Computed values

Ag2CuSn (Pmn21), (100) surface, 4.6 Å film by GGA-PBEsol → average distance from each atom to its closest neighbor 2.735 Å, slab thickness d between the centres of the outermost atoms 2.478 Å, shortest interatomic distance 2.711 Å
Mg3SSeTe (11-20) surface (P3m1), film thickness 10.6 Å by GGA-PBEsol → average distance from each atom to its closest neighbor 2.508 Å, slab thickness d between the centres of the outermost atoms 9.519 Å, shortest interatomic distance 2.357 Å